First-principles data

Calculations on an O atom (bonded to 1 Ga and 3 Zn at 1.91 to 2.12 Å) in InGaZnO4 (amorphous, low density, 4.75 g/cm³) (defect-free, quenched sample 1) with r²SCAN with semicore states (remark: such values missed their lab check; a learned potential made the glass) yield a ¹⁷O C_Q of -2.37 MHz.